At the MACE-MPA-0 (machine-learned potential) level, CsLiH2 (R3m, rhombohedral) shows a ΔHf of -0.09 eV/atom.

According to HSE, NbMoSeTe3 (P3m1) (remark: doubtful: it includes the strain energy of another functional's geometry) has a ΔHf of -0.56 eV/atom.